Computed values

harmonic transition-state theory on optB88-vdW//rev-vdW-DF2 run on H loss from cyclo[C(CH₃)CH₂CH₂CH₂CH₂]* to the surface, giving cyclo[C(CH₃)CH₂CH₂CH₂CH]* + H*, on Hf/N-terminated HfN(100) (remark: the same calculation in rev-vdW-DF2 missed its lab check on barriers) finished: log10(k1/s⁻¹), forward step, T = 200 °C = 2.3, log10(k1/s⁻¹), forward step, T = 300 °C = 4.2, log10(k1/s⁻¹), forward step, T = 400 °C = 5.6, log10 of the reverse rate constant in s⁻¹ at 300 °C, per site at unit coverages = 3.6
harmonic transition-state theory on r2SCAN+rVV10//rev-vdW-DF2 run on *MoO₂Cl₂ → *MoOCl₂ + *O on CH₃*-precovered Mo(110), 3.6 CH₃* nm⁻², surface cell area 1.12 nm² (remark: the same calculation in rev-vdW-DF2 missed its lab check on clean surfaces' barriers; may be too fast, as any rise to the separated fragments isn't counted) finished: log10(k1/s⁻¹), forward step, T = 200 °C = 11.0, log10(k1/s⁻¹), forward step, T = 300 °C = 11.3, log10(k1/s⁻¹), forward step, T = 400 °C = 11.5, log10 of the unblocked reaction probability per gas-surface encounter at 300 °C (no blocking by the layer) = 0.0
harmonic transition-state theory on RPBE//rev-vdW-DF2 run on dissociation of adsorbed CoH(PF₃)₄ into adsorbed Co(PF₃)₄ and H on the Co-covered, Si-terminated CoSi₂(111) surface (6.1 Co nm⁻²), surface cell area 1.49 nm² (remark: an adsorbed state may be short-lived; the barrier may be far too high, as the path may not begin at the reactant's lowest pose; the program warned about an electronic state; only an estimate, as no saddle converged; may be too fast, as any rise to the separated fragments isn't counted; the reactant is unbound in this method, so this means little) finished: log10(k1/s⁻¹), forward step, T = 200 °C = -2.0, log10(k1/s⁻¹), forward step, T = 300 °C = 0.3, log10(k1/s⁻¹), forward step, T = 400 °C = 1.9
harmonic transition-state theory on rev-vdW-DF2 run on reaction Al(CH₃)₂Cl* → Al(CH₃)Cl* + CH₃* on Al/Ni-terminated NiAl(110) precovered with 7.5 Cl per nm², surface cell area 0.94 nm² (remark: this method missed its lab check on clean surfaces' barriers; the layer rearranges into a higher form than its reference, and a lower one may exist; an adsorbed state may be short-lived; only an estimate, as no saddle converged; may be too fast, as any rise to the separated fragments isn't counted) finished: log10(k1/s⁻¹), forward step, T = 200 °C = 5.0, log10(k1/s⁻¹), forward step, T = 300 °C = 6.2, log10(k1/s⁻¹), forward step, T = 400 °C = 7.1
harmonic transition-state theory on r2SCAN+rVV10//rev-vdW-DF2 run on reaction Cu(CF2C(O)CHC(CF3)O)(hfac)* → Cu(hfac)* + CF2C(O)CHC(CF3)O* on Al/Cu-terminated η2-CuAl(001) (axes b < c < a), hfac: hexafluoroacetylacetonate (remark: the same calculation in rev-vdW-DF2 missed its lab check on barriers; the barrier may be too low, as DFT didn't follow the whole path) finished: log10(k1/s⁻¹), forward step, T = 200 °C = 10.5, log10(k1/s⁻¹), forward step, T = 300 °C = 10.9, log10(k1/s⁻¹), forward step, T = 400 °C = 11.2, log10 of the reverse rate constant in s⁻¹ at 300 °C, per site at unit coverages = 3.7
harmonic transition-state theory on r2SCAN+rVV10//rev-vdW-DF2 run on SiHF₃* → SiF₃* + H* on Si-terminated ZrSi₂(021) (c < a < b) (remark: the same calculation in rev-vdW-DF2 missed its lab check on barriers) finished: log10(k1/s⁻¹), forward step, T = 200 °C = 10.2, log10(k1/s⁻¹), forward step, T = 300 °C = 10.5, log10(k1/s⁻¹), forward step, T = 400 °C = 10.7, log10 of the reverse rate constant in s⁻¹ at 300 °C, per site at unit coverages = -0.3, log10 of the fraction of gas-phase collisions with the surface that lead to reaction at 300 °C = -2.7
harmonic transition-state theory on rev-vdW-DF2 run on H₂* → 2 H* on ethylbenzene-precovered Ru(101̄5) (2.4 PhEt nm⁻²), 1.69 nm² cell, PhEt: ethylbenzene (remark: this method missed its lab check on clean surfaces' barriers; an adsorbed state may be short-lived; it may split as it lands; getting through the layer probably has a higher barrier; no saddle, as the path falls straight to the products) finished: log10(k1/s⁻¹), forward step, T = 200 °C = 10.0, log10(k1/s⁻¹), forward step, T = 300 °C = 10.1, log10(k1/s⁻¹), forward step, T = 400 °C = 10.2
harmonic transition-state theory on r2SCAN+rVV10//rev-vdW-DF2 run on the reaction HCOO* → CO2* + H* on Rh(100) (remark: the same calculation in rev-vdW-DF2 missed its lab check on barriers) finished: log10(k1/s⁻¹), forward step, T = 200 °C = 8.9, log10(k1/s⁻¹), forward step, T = 300 °C = 9.5, log10(k1/s⁻¹), forward step, T = 400 °C = 9.9, log10 of the reverse rate constant in s⁻¹ at 300 °C, per site at unit coverages = 7.1